Calculated properties

transition-state theory on optB88-vdW//r²SCAN+rVV10 predicts that the reaction OH* + aniline → NHPh* + H2O on OH-terminated α-cristobalite SiO2(101) (single silanols, 4.9 OH/nm²) (surface cell area 1.63 nm², p = 10 Pa) (remark: not checked against measurements) has a k_B T² d ln k_des/dT for the gaseous product at 250 °C of 0.50 eV and a decadic logarithm of the rate constant for release of the gaseous product from the surface in s⁻¹ at 250 °C of 11.3. transition-state theory on HSE06-D3(BJ)//r²SCAN+rVV10 gives the reaction [C6H6N]* + Mo(C6H6)2 → [C6H6N]Mo(C6H6)* + C6H6 at a full inhibitor layer of aniline (bound by aniline + OH* → C6H6N* + H2O; 4.5 per nm²) on amorphous Al2O3 surface with an OH density of 7.2 nm⁻² (surface cell area 1.11 nm², p = 10 Pa) (remark: not checked against measurements; one patch of a glass that a learned potential made; the slab has a lower form; with estimated vibrations) a k_B T² d ln k_des/dT for the gaseous product at 250 °C of 0.25 eV and a decadic logarithm of the rate constant for release of the gaseous product from the surface in s⁻¹ at 250 °C of 12.7. transition-state theory on HSE06-D3(BJ)//r²SCAN+rVV10 gives the reaction N-H* + MoO2(acac)2 → N-MoO2(acac)* + Hacac (MoO2(acac)2 = bis(acetylacetonato)dioxomolybdenum) on NH2/NH-terminated amorphous Si3N4 (4.3 NH2/nm², 4.3 NH/nm²) (surface cell area 2.33 nm², p = 10 Pa) (remark: not checked against measurements; its edge-sharing tetrahedra may be unusually reactive; one patch of a glass that a learned potential made; the slab has a lower form) a k_B T² d ln k_des/dT for the gaseous product at 250 °C of 0.56 eV and a decadic logarithm of the rate constant for release of the gaseous product from the surface in s⁻¹ at 250 °C of 12.9. transition-state theory on rev-vdW-DF2//r²SCAN+rVV10 gives the reaction O-H* + WCl5 → O-WCl4* + HCl on OH-covered Cu2O(100) (5.6 bridging OH per nm²), a model for native Cu oxide (surface cell area 1.43 nm², p = 10 Pa) (remark: not checked against measurements; a lower, reacted state exists; with estimated vibrations) a k_B T² d ln k_des/dT for the gaseous product at 250 °C of 0.29 eV and a decadic logarithm of the rate constant for release of the gaseous product from the surface in s⁻¹ at 250 °C of 12.1. transition-state theory on ωB97M-V//r²SCAN+rVV10 predicts that the reaction N-H* + HfCl4 → N-HfCl3* + HCl on AlN(0001), with NH2 on three in four of the top Al atoms and NH3 on the rest (1.00 nm² cell, gas at 10 Pa) (remark: not checked against measurements; the polar slab has an unscreened field) has a k_B T² d ln k_des/dT for the gaseous product at 250 °C of 0.33 eV and a decadic logarithm of the rate constant for release of the gaseous product from the surface in s⁻¹ at 250 °C of 11.7. transition-state theory on r²SCAN+rVV10 gives the reaction O-H* + Hf(NMe2)4 → O-Hf(NMe2)3* + HNMe2 (Hf(NMe2)4 = tetrakis(dimethylamido)hafnium) at a full inhibitor layer of pyrrole (bound by pyrrole + OH* → C4H4N* + H2O; 3.3 per nm²), less one molecule per cell, on amorphous HfO2 surface with an OH density of 6.7 nm⁻² (surface cell area 1.19 nm², p = 10 Pa) (remark: not checked against measurements; one patch of a glass that a learned potential made; with estimated vibrations) a k_B T² d ln k_des/dT for the gaseous product at 250 °C of 1.24 eV, a log10 of the prefactor of desorption of the gaseous product in s⁻¹ at 250 °C of 19.2 and a decadic logarithm of the rate constant for release of the gaseous product from the surface in s⁻¹ at 250 °C of 7.3. transition-state theory on r²SCAN+rVV10 predicts that the reaction OH* + AcOH → OAc* + H2O (AcOH = acetic acid) on TiN(111) with θ(O) = 1 at the next N sites and θ(H) = 1/3 on top of the O (surface cell area 0.93 nm², p = 10 Pa) (remark: not checked against measurements) has a k_B T² d ln k_des/dT for the gaseous product at 250 °C of 0.72 eV, a log10 of the prefactor of desorption of the gaseous product in s⁻¹ at 250 °C of 15.6 and a decadic logarithm of the rate constant for release of the gaseous product from the surface in s⁻¹ at 250 °C of 8.6. transition-state theory on r²SCAN+rVV10 gives the reaction O-H* + Ru(EtCp)2 → O-Ru(EtCp)* + EtCpH (Ru(EtCp)2 = bis(ethylcyclopentadienyl)ruthenium) at a full inhibitor layer of ethanol (bound by EtOH + OH* → C2H5O* + H2O; 4.1 per nm²), less one molecule per cell, on amorphous TiO2 with 4.1 OH per nm² (1.46 nm² cell, gas at 10 Pa) (remark: not checked against measurements; one patch of a glass that a learned potential made; the separated products may be too high; with estimated vibrations) a k_B T² d ln k_des/dT for the gaseous product at 250 °C of 1.38 eV, a log10 of the prefactor of desorption of the gaseous product in s⁻¹ at 250 °C of 18.3 and a decadic logarithm of the rate constant for release of the gaseous product from the surface in s⁻¹ at 250 °C of 5.0.